Compound & Space group & System & Theory & Remark & Result \\
\hline
Ba₃Cu₂O₉Ru & No. 164 & neutral Va_O (next to 1 Cu and 1 Ru), 30-atom supercell & r2SCAN & - & D(E) averaged from about 0.4 eV below to about 0.4 eV above EF 0.337 states/eV per atom; largest local spin magnetic moment μ_spin 1.309 Bohr magnetons \\
Al₂C₂Hf₃V & No. 156 & - & r2SCAN & - & formation energy from the elements -0.69 eV per atom \\
naquite (FeSi) & - & Ir_Fe, sublattice concentration 1/16 & r2SCAN & doubtful: the cells may be in different spin or electronic states, so their differences needn't come from the stated change & substitutional energy -0.84 eV \\
Al₅Pt₄Rh & No. 83 & (101) surface, 11.3 Å thick layer & HISS & - & vacuum work function 4.67 eV \\
BeSSe₂Zn₂ & No. 44 & (100) surface, 7.6 Å thick layer & MACE-MPA-0 (machine-learned potential) & - & surface formation energy 0.31 J/m2 \\
YGa2Sb & P4/mmm & Bi substituting for Sb, 1 in 8 & LDA & doubtful: it includes the strain energy of another functional's geometry & substitutional energy 0.38 eV \\
LiNaTe & No. 62 & (100) surface, 11.4 Å thick layer & HSE06 & - & mean nearest-neighbour distance 2.803 Å; extent of the slab's atomic coordinates along the surface normal 10.76 Å; smallest interatomic separation 2.572 Å \\
Cu₃La₂Sn₄Zn & No. 115 & - & PET-MAD-S 1.6 (machine-learned potential) & - & cell volume per atom 21.7 A^3/atom \\
CuGaMg₂Se₄ & No. 121 & S_Se, sublattice concentration 1/20 & HSE06 & - & substitutional energy -0.23 eV \\
Mn₄Ti₅W & No. 123 & (110) surface, 8.4 Å thick layer & PBEsol & - & vacuum work function 4.62 eV \\
CuO₄Sr & No. 2 & - & r2SCAN & - & cell volume per atom 13.1 A^3/atom \\
In₆Y & No. 125 & - & r2SCAN & - & a 6.630 Å; c lattice constant 8.398 Å; mass density 6.997 g/cm3; mean nearest-neighbour distance 2.927 Å; smallest interatomic separation 2.706 Å \\
GeS₂Sc₆Te₃ & No. 5 & - & PET-OMat-S (machine-learned potential) & - & Hill shear modulus 36.43 GPa; Young's modulus (Voigt–Reuss–Hill average) 92.79 GPa; maximum zone-centre phonon frequency ω_max of the modelled cell 308.8 cm^-1; Sc₆GeS₅–Sc₆GeTe₅ mixing energy (C2/m endmembers as reference) 42.75 meV per atom; Voigt-Reuss-Hill Poisson ratio ν_VRH 0.274; speed of sound (longitudinal, polycrystalline) 4.884 km/s \\
GaS₃Se₄Y₈ & No. 166 & I_Se (site 2 of 2), 6.25% I-doped & HSE06 & - & D(E) averaged from about 0.4 eV below to about 0.4 eV above EF 0.332 states/eV per atom \\
GaInTi₂ & No. 123 & Hf_Ti, sublattice concentration 1/16 & HSE06 & doubtful: it includes the strain energy of another functional's geometry & substitutional energy 0.14 eV \\
Ga₃MnNi₂ & No. 123 & (110) surface, 7.7 Å thick layer & r2SCAN & - & surface formation energy 1.24 J/m2 \\
GeSeSnTe & No. 9 & - & N12 & doubtful: the gap is so narrow that the bands may be crossed or inverted & theoretical direct gap Eg,dir 0.147 eV \\
BaGa₂Pt₂ & No. 139 & Sr_Ba, sublattice concentration 1/5 & r²SCAN+SOC & doubtful: it includes the strain energy of another functional's geometry & substitutional energy -0.20 eV \\
B2PAs & I-42d & S substituting for As, 1 in 10 & LDA & - & theoretical largest eigenvalue gap in the neighborhood of the Fermi level 1.159 eV; theoretical energy separation between the highest filled and lowest empty states 0.000 eV \\
CaNiCuSi2 & I-4m2 & neutral Cu vacancy, 25-atom cell & r²SCAN+rVV10 & - & D(E) averaged from about 0.4 eV below to about 0.4 eV above EF 0.470 states/eV per atom \\
FePtNi2 & I4/mmm & (100) surface, 5.5 Å film & HSE06 & - & theoretical band gap 0.00 eV \\
Fe13Si3 & Pm-3m & Os substituting for Fe (site 3 of 4), 1 in 26 & r2SCAN & - & D(E) averaged from about 0.4 eV below to about 0.4 eV above EF 0.701 states/eV per atom; near-EF spin polarization -43.25 %; total spin magnetic moment of the cell 61.86 Bohr magnetons; largest local spin magnetic moment μ_spin 2.848 Bohr magnetons \\
CoTi & No. 62 & (010) surface, 8.1 Å thick layer & r2SCAN & - & mean nearest-neighbour distance 2.332 Å; extent of the slab's atomic coordinates along the surface normal 6.130 Å; smallest interatomic separation 2.305 Å \\
EuGa₄ & No. 139 & - & HSE06 & - & theoretical band gap 0.00 eV \\